Calculated properties

fluorinated monoclinic ZrO2(-111), with 18.0 F per nm², reaction Zr(C2H5)3* + F* + Zn(C2H5)2(g) → Zr(C2H5)4* + ZnF(C2H5)(g) at a top Zr atom (originally bonded to 6 F; already out on the surface, 6.4 Å from its lattice site), in a rebuilt form of the surface, 1.33 nm² cell; RPBE//r2SCAN+rVV10 (remark: not checked against measurements; includes a rearrangement of the surface; the surface has many rebuilt forms, and lower ones may exist; the surface is metastable, as it has a lower form); reaction energy for uptake of the ligand: 1.96 eV
amorphous Al3O3N, reaction Al-O + NH3 → Al-NH2 + H-O of one molecule with one Al-O bond, at one 1.86 Å bond picked as typical, with the attacked Al bonded to 5 O and 1 N, and the leaving O to 3 Al at angles of 129° and 140° to the bond; transition-state theory on r2SCAN+rVV10 (remark: not checked against measurements; a learned potential made the glass; other bonds change too; may be several orders of magnitude too high; the search is unsure in glasses with a metal; rough, as the saddle's unstable mode wasn't resolved; no tunnelling or back reaction); base-10 logarithm of the unimolecular rate constant in s⁻¹ for reaction of the pre-reactive complex at 25 °C: -8.0